Computed values

crystal	method	log₁₀ of the selectivity S for oxide
Me2Ge(NMe2)2 at 150 °C	B3LYP-D3(BJ) saddle energies with OrbMol vibrations in transition-state theory	12.7
SiEt3(OMe), 120 °C	B3LYP-D3(BJ) energies with OrbMol vibrations in transition-state theory	4.93
CH3B(Cl)CF3 at T = 200 °C	B3LYP-D3(BJ) energies with OrbMol vibrations in transition-state theory	-3.71
SiMe(tBu)(NMe2)2, 200 °C	B3LYP-D3(BJ) energies with OrbMol vibrations in transition-state theory	11.3